formula & symmetry & method & result \\
\hline
C14H28CoNa2O20 & P-1 & r2SCAN+U+rVV10 & bulk modulus 29 GPa \\
Ag$_8$Al$_4$Sr & I4/mmm & DFT-r2SCAN & reflectance (450 nm) 64 %; reflectance (550 nm) 65 %; reflectance (633 nm) 70 %; reflectance (650 nm) 70 % \\
As$_4$HfNi$_3$PdZr$_2$ & Pm & DFT-r2SCAN & nearest neighbours (Ni–As) 2.34 Å; nearest neighbours (Pd–As) 2.50 Å; nearest neighbours (Zr–As) 2.61 Å; nearest neighbours (Hf–As) 2.72 Å \\
Bi$_2$NiO$_6$Sc & Pc & r2SCAN+U & hole mass (at 3° from c) 4.6 m_e; hole mass (along b) 4.8 m_e; hole mass (at 3° from the normal to the bc plane) 10 m_e \\
AgNiTiS3 & P21/m & DFT-r2SCAN & nearest neighbours (Ni–S) 2.19 Å; nearest neighbours (Ti–S) 2.36 Å; nearest neighbours (Ag–S) 2.65 Å \\
Bi$_2$PuS$_6$Tl$_3$ & C2/m & r2SCAN+rVV10 shifted to the HSE06 gap & refractive index at 589 nm (at 35° from c) 3.35; refractive index at 589 nm (at 18° from a) 3.35; refractive index at 589 nm (along b) 3.36 \\
ordered NiGa$_{0.75}$Al$_{0.25}$ & P4/mmm & DFT-r2SCAN & volume 11.9 Å³ per atom \\
Nd(SH)2Cl & P21/m & r2SCAN shifted to the HSE06 gap & refractive index at long wavelengths 2.07; electronic permittivity 4.28; refractive index at 589 nm 2.13; birefringence at long wavelengths 0.023; birefringence at 589 nm 0.032; Abbe number 24 \\